Calculated properties

We ran binary-encounter-Bethe (BEB) theory on G0W0 levels//ωB97X-D3(BJ) on gaseous IrMeF (name: fluoro(methyl)iridium) (remark: not checked against measurements; a ground state's spin is unsure) and found that its total ionization cross section at an incident electron energy of 10 eV is 0.182 Å², its total ionization cross section at an incident electron energy of 12 eV is 0.893 Å², its total ionization cross section at an incident electron energy of 15 eV is 2.14 Å², its total ionization cross section at an incident electron energy of 20 eV is 4.52 Å², its total ionization cross section at an incident electron energy of 30 eV is 7.77 Å² and its total ionization cross section at an incident electron energy of 50 eV is 10.4 Å².
We ran optB86b-vdW on a bilayer of HfSSe (Se-Hf-S from the bottom) on HfSSe (S-Hf-Se from the bottom) in AbC AcB stacking (registry given bottom first, anions in caps) (remark: not checked against measurements) and found that its valence band maximum with respect to the top-surface vacuum level is -5.777 eV and its conduction band minimum relative to the top vacuum level is -5.159 eV.
When an O atom (bonded to 1 In, 1 Ga and 1 Zn; 3.94 Å from the defect) at an O vacancy (charge 0; the missing O was bonded to 1 In and 2 Zn; nearest metals Zn at 1.2 Å, In at 1.8 Å, Zn at 2.5 Å, Zn at 3.3 Å and Zn at 3.3 Å) in amorphous multicomponent oxide with In, Ga and Zn cations in a mole ratio of 2:1:3 is calculated with r²SCAN (remark: such values missed their lab check; a learned potential made the glass), the C_Q (e²qQ/h) of ¹⁷O is 4.98 MHz and the η (EFG) is 0.49.
We ran r²SCAN+rVV10 on the band of the bend of OH bonded to Si (one mode per cell) at the reacting site after the step O-Hf(C5H5)(NMe2)(OH)* + H2O → O-Hf(C5H5)(OH)2* + HNMe2 (earlier: HfCp(NMe2)3 binds at O-H and loses NMe2 as HNMe2, then H2O replaces the grafted group's NMe2 with OH, releasing HNMe2) on α-cristobalite SiO2(101) with 4.9 single silanols per nm² (1.6 nm² cell) (remark: such values missed their lab check in r2SCAN+rVV10; the product may have lower forms) and found that its vibrational frequency in the harmonic approximation is 1077 cm^-1 and its harmonic wavenumber after deuteration (H → D) is 792 cm^-1.
We ran PBE0-D3(BJ)//ωB97X-D3(BJ) on the gas-phase dissociation CoFCl(tmeda) → CoF(tmeda) + Cl (tmeda: tetramethylethylenediamine) (remark: not checked against measurements) and found that its bond strength (BDE, 0 K) is 4.61 eV.
When disorder due to antisite defects in dicobalt silicide (space group Pnma) (Bragg–Williams S = 0.51 (1 perfect order, 0 complete disorder), ferromagnetic initial moments, no thermal vibrations, orientationally averaged) is calculated with r²SCAN + Kubo-Greenwood on PBEsol geometries (remark: not checked against measurements; may be somewhat high, as the method gives the perfect crystal a resistivity too; unreliable and perhaps mostly an artifact, as the method gives even the perfect crystal a sizable resistivity; the host has few or slow carriers, so it may be off severalfold; any ferromagnetism of this host is weak, and may not be real; a cell changed shape, which a film might not allow; this functional tends to overestimate metals' moments), the spin-up residual resistivity (spin parallel to the initial moments) is 170 uOhm cm and the residual electrical resistivity of the down-spin subband alone (initial moments taken as spin up) is 420 uOhm cm.
When the step cyclo[CH(SiCl)CHCHCHCH]* → cyclo[CH(Si)CHCHCHCH]* + Cl* on silicon-terminated HfSi(210) (axes b < c < a) is calculated with optB88-vdW//rev-vdW-DF2 (remark: not checked against measurements), the ΔE of reaction with adsorbates at infinite separation is 0.16 eV.
When the etch step (*N)2(*NH)SiH + HF(g) + H2O(g) → (*N)2SiHF···*NH2 + H2O(g) (HF adding across the Si-N back bond (to *NH), with H2O as the proton's relay) on β-Si3N4(0001) with 6.0 Si-H and 6.0 NH per nm² (1.50 nm² cell) is calculated with RPBE//r²SCAN+rVV10 (remark: r2SCAN+rVV10 missed its lab check on barriers; a lower path may exist), the activation energy from the adsorbed state is 1.38 eV, the energy of the transition state with respect to the infinitely separated reactants is 1.06 eV and the ΔE‡_rev (adsorbed products → TS) is 0.51 eV.
We ran HSE06 ΔSCF on r²SCAN+rVV10 geometries on an O atom (in C9H21O3Ti; bonded to C and Ti; accepting an H bond from O; one of 2 alike) of the adsorbed product of the step O-H* + Ti(OiPr)4 → O-Ti(OiPr)3* + iPrOH on amorphous HfO2 bearing 6.7 OH groups per square nanometer (0.84 nm⁻² coverage) (remark: its lab check passed, but had no case like this; one small patch, and a learned potential made the glass; the product may have lower forms) and found that its O 1s BE (vs. E_vac of the adsorbate-free surface, one-point calibration to experiment) is 535.32 eV and its O 1s core-level shift with respect to the substrate line is 0.97 eV.
We ran DD-RSH-CAM on a La dopant on an In site (LaIn) in ordered In0.25Al0.75P (space group P-43m) (atomically ordered alloy) and found that its r_min(La–P), charge state q = +1 is 2.76 Å, its displacement of La from the lattice site in charge state +1 is 0.35 Å, its r_min(La–P), charge state q = 0 is 2.75 Å and its displacement of La from the lattice site in charge state 0 is 0.05 Å.
When the reaction O-H* + Ta(NMe2)5 → O-Ta(NMe2)4* + HNMe2 (first ligand exchange) on hydroxylated bixbyite In2O3(111), with 3.4 bridging OH per nm² (1.78 nm² cell) is calculated with HSE06-D3(BJ)//r²SCAN+rVV10 (remark: r2SCAN+rVV10 missed its lab check on barriers; a barrierless path may exist; charge probably enters the slab's conduction band, so it's sensitive to the k-mesh and method; the path ends above the lowest product, and the step's own rise may be far lower), the energetic span of the reaction path, desorption included (largest rise from any state to a later one) is 0.58 eV.
We ran ωB97X-D3(BJ) on gaseous Sn(hmds)(OH) (name: (bis(trimethylsilyl)amido)(hydroxo)tin) and found that its stockholder (Hirshfeld) charge on Sn is 0.46 e, its q_Hirsh(N(SiMe₃)₂) is -0.22 e and its charge on the hydroxy group from Hirshfeld population analysis is -0.23 e.
We ran LAK on r²SCAN geometries on an H atom (of a hydroxyl; nearest O at 0.982 and 1.95 Å; its O has Zn at 2.03 Å (which has 5 O), Zn at 2.19 Å (4 O), In at 2.28 Å (6 O)) at an O vacancy holding two H (charge +2; as one H on metal and a hydroxyl; the missing O was bonded to 2 Ga and 1 Zn; nearest metals Ga at 1.8 Å, Ga at 1.9 Å, Zn at 2.6 Å, Zn at 3.2 Å and Ga at 3.4 Å) in amorphous In-Ga-Zn oxide (In:Ga:Zn = 1:3:6) (remark: such values missed their lab check, which had only other elements; a learned potential made the glass) and found that its ²H quadrupole coupling constant C_Q is 0.244 MHz and its η (EFG) is 0.03.
We ran BEEF-vdW on rev-vdW-DF2 geometries on an ordered monolayer of the carboxylic acid C9H18O2 (R-COOH → RCOO* + ½ H2, R = octyl) on pristine (0001) facet of Ti (5.39 molecules/nm², 2 per cell) (remark: not checked against measurements; r2SCAN+rVV10's magnetism here may be an artefact; a carboxylate has bent over, and binds through its carbon too; without spin, though the layer may be magnetic) and found that its reaction energy per molecule relative to the uncoated surface and gas-phase molecules (negative = favorable) is -4.26 eV.
When a Ga vacancy near the interface of pseudomorphic Al0.5Ga0.5N on GaN(0001) (3.6 Å into the GaN from interface 1, the Ga face, (0001), of GaN against Al0.5Ga0.5N, at a site bonded to 4 N) is calculated with HSE (remark: one site in one model; the defect moves or rebonds away from this site; includes a wider rearrangement of the stack; this method missed its lab check), the effective electron correlation energy, U_eff, of the defect in charge state +3 is 0.75 eV.
When a complex of Cl in an interstitial position and C at a substitutional site (Cl_i–C_Si) in diamond cubic silicon (space group Fd-3m) (total magnetic moment 1 μB for q = 0 and 0 μB for q = -1, metastable configuration at q = -1) is calculated with r²SCAN (remark: one charge would lose its carrier to a band), the generalised configuration coordinate offset ΔQ between the 0 and -1 charge states is 0.95 amu^½ Å and the maximum ionic displacement between the 0 and -1 charge states is 0.14 Å.
When a (001) superlattice composed of the perovskites BaTiO3 and BaZrO3 (1 and 1 cation planes in turn, stress-free, space group Amm2, pseudocubic axes a ≤ b, single domain at 0 K and fixed strain) is calculated with GGA-PBEsol (remark: the same calculation in r2SCAN+rVV10 missed its lab check; the cell is polar, so this may be a frozen ferroelectric's response; its symmetry isn't settled), the orientationally averaged static dielectric constant is 44.2, the out-of-plane static dielectric constant is 63.0, the static dielectric tensor component ε_aa is 34.9, the ε_b(0) is 34.9 and the c-axis static κ is 63.0.
We ran r²SCAN on HSE06 geometries on F on N's site next to In on Ga's site in wurtzite GaN (space group P63mc) (charge +1, spin 1/2, about Cs symmetry, nucleus: N with 3 Ga at 1.92 Å and 1 In at 2.12 Å, 2.12 Å from the atom with the most spin) (remark: this charge is never the stable one) and found that its ¹⁴N quadrupole coupling constant e²qQ/h is -0.32 MHz and its net unpaired spin inside the atomic Voronoi polyhedron is 0.084 electrons.
When Si/Ti-terminated Ti5Si3(0001) with one Si atom 2.6 Å below the surface replaced by Cu is calculated with rev-vdW-DF2 (remark: this method missed its lab check on pure metals), the E_sub (Cu replacing Si, solid Cu and Si as references) is 1.93 eV and the impurity segregation energy, E(this site) − E(same site type 5.1 Å deep) is -0.19 eV.
When an O atom (bonded to 3 In; 2.81 Å from the defect) at interstitial H (charge +1; as a hydroxyl; nearest metals Ga at 2.4 Å, In at 2.6 Å, In at 2.7 Å, In at 2.9 Å and In at 3.1 Å) in amorphous oxide of In and Ga in the atomic ratio 3:1 is calculated with LAK on r²SCAN geometries (remark: such values missed their lab check; a learned potential made the glass), the C_Q (e²qQ/h) of ¹⁷O is 4.45 MHz.
When Si migration by the interstitial mechanism in W (space group Pm-3n) is calculated with optB86b-vdW on r²SCAN geometries (remark: the same calculation in r2SCAN missed its lab check), the E_saddle,max − E_sub is 5.09 eV.
We ran PBEsol ΔSCF on HSE06 geometries on a Hf atom (bonded to 6 O at 1.94 to 2.70 Å; 2.3 Å from the defect's centre; 1.4 Å into the amorphous HfO2 from the SiO2/HfO2 interface nearest the channel's upper face) at an O vacancy (charge +2; 0.6 Å into the amorphous SiO2 from the SiO2/HfO2 interface nearest the channel's upper face) in a stack of HfO2/SiO2 gate stack on Si(110) (remark: atoms' shifts narrowly missed their lab check; one small model of the interface; includes a wider rearrangement of the stack; a final state kept from drawing electrons into an empty level; the frozen core made Hf's shifts 21% too large in test molecules) and found that its Hf 4f binding energy shift relative to the average inside the defect-free amorphous HfO2 is 0.95 eV, its initial-state part of ΔE_B(Hf 4f) w.r.t. the mean E_B of interior sites in amorphous HfO2 with the defect absent is 0.92 eV and its core-hole screening part of the hafnium 4f XPS peak shift from the mean position inside the defect-free amorphous HfO2 layer is 0.03 eV.
When the AlH(CH3)2 + CH3CH2OH → Al(CH3CH2O)(CH3)2 + H2 TS (protolysis, gas phase) (S = 0 pathway) is calculated with ωB97X-D3(BJ), the breaking Al–H bond length is 1.80 Å, the Al–H Mayer BO (bond being broken) is 0.51, the breaking H–O bond length is 1.23 Å, the H–O Mayer BO (bond being broken) is 0.38, the r(Al–O) for the bond being formed is 1.87 Å and the MBO of the forming Al–O bond is 0.65.
We ran r²SCAN+rVV10 on the band of the C-H stretch of CH3 bonded to N (mixed with the antisymmetric C-H stretch of CH3 bonded to N; the higher in wavenumber of 2 such; 2 modes per cell) at the reacting site after the step SiMe3(NMe2) → SiMe3* + NMe2* on pristine Al(111) slab (cell covering 1.1 square nanometres) (remark: the product may have lower forms) and found that its mean length of the bonds involved in the stretch is 1.101 Å and its longitudinal Cartesian force constant between the bonded atoms is 27.4 eV/Å².
When Tc at a substitutional site (TcC) in cubic diamond (carbon) (charge 0, spin 1/2, about D2d symmetry, nucleus: C with 4 C at 1.52 to 1.55 Å, 3.92 Å from the atom with the most spin, mean of 4 alike) is calculated with r²SCAN on HSE06 geometries, the net unpaired spin inside the atomic Voronoi polyhedron is 0.005 electrons.
When the reaction GeH4(g) + H* → GeH3* + H2(g) (exchange with a surface group; the molecule's H atom bonds to the surface group's H atom, and the rest of the molecule stays on the surface) at a surface In atom on InN (0001) face covered with adsorbed hydrogen (three-quarters of the surface atoms H-terminated, A = 1.30 nm² per cell) is calculated with r²SCAN+rVV10 (remark: not checked against measurements), the E_ads of the unreacted molecule (negative = bound) is -0.55 eV, the E_rxn (separated products vs. separated reactants) is -0.47 eV, the energy of reaction from isolated reactants to adsorbed products, before any product desorbs is -0.64 eV and the product desorption energy is 0.17 eV.
We ran r²SCAN on an O atom (bonded to 4 Zn; 3.30 Å from the defect) at an O vacancy holding one H (charge -1; as H on metal; the missing O was bonded to 1 In and 3 Zn; nearest metals Zn at 1.6 Å, Zn at 1.9 Å, In at 2.1 Å, Zn at 2.5 Å and Zn at 3.1 Å) in amorphous In-Zn oxide (In:Zn = 1:5) (remark: such values missed their lab check; a learned potential made the glass; it may ionize in a larger cell; metals trap two of the electrons, and in HSE06 such forms are almost never as stable as charge +1; the sign means little, as η is near 1) and found that its C_Q (e²qQ/h) of ¹⁷O is -2.03 MHz and its η (EFG) is 0.96.
We ran CCSD(T)//ωB97X-D3(BJ) on the gas-phase dissociative ionization e⁻ + La(NMe2)2(OH) → La(NMe2)(OH)⁺ + NMe2 + 2 e⁻ (remark: not checked against measurements) and found that its thermodynamic threshold energy at 0 K is 8.10 eV.
We ran rev-vdW-DF2 on an ordered monolayer of the phosphonic acid C4H11O3P (R-PO(OH)2 → RPO3H* + ½ H2, R = butyl) on pristine (110) facet of Ta (3.72 molecules/nm², 2 per cell) (remark: this kind of calculation missed its lab check; such tilts were far too large) and found that its average chain tilt angle with respect to the surface normal is 48 degrees.
When an O vacancy holding one H in amorphous Ga-Zn oxide (Ga:Zn = 2:1) (average, 4 sites, each with 2 Ga + 2 Zn around it) is calculated with HSE (remark: a learned potential made the glass; not checked against measurements; the RPA puts such levels lower in energy; some of its traps are shallow in r2SCAN, and may ionise in a larger cell), the trap depth below E_C of the (+1/-1) level, after any downhill migration hop in each charge state is -0.47 eV.
When a Zn atom (with a share of the trapped electrons; neighbours O at 2.05, 2.08, 2.18 and 2.42 Å; nearest metal Zn at 2.65 Å; 1.62 Å from the defect) at an O vacancy with one H 2.4 Å away (charge -1; as H on metal; the missing O was bonded to 4 Zn; the metals nearest to the vacant site are Zn at 1.6 Å, Zn at 1.6 Å, Zn at 1.8 Å, Zn at 2.3 Å and Zn at 3.2 Å) in amorphous oxide of Ga and Zn in the atomic ratio 1:5 is calculated with r²SCAN (remark: not checked against measurements; a learned potential made the glass; the structure isn't a minimum in HSE06; it may ionize in a larger cell; metals trap two of the electrons, and in HSE06 such forms are almost never as stable as charge +1; without the cell's charged background, about 0.2 eV higher per unit of positive charge; with the core hole its sign may differ), the Zn 1s binding energy shift in the initial-state approximation, relative to the Zn mean in the pristine film is 0.56 eV and the ΔE_B(Zn 1s, initial state) with respect to the same site in the defect-free cell is 0.75 eV.
When a Ge dopant on a P site (GeP) in zinc-blende gallium phosphide (space group F-43m) (charge 0, spin 1/2, about C1 symmetry, nucleus: Ga with 3 P at 2.34 to 2.36 Å and 1 Ge at 2.52 Å, 2.52 Å from the atom with the most spin) is calculated with r²SCAN on HSE06 geometries (remark: sensitive to the k-mesh; the isotropic part lacks core polarization; in a test radical the isotropic part was over 25% off the all-electron value), the ⁶⁹Ga isotropic hyperfine coupling is 38.5 MHz and the b(⁶⁹Ga) (axial hf term, A∥ = a + 2b) is 39.8 MHz.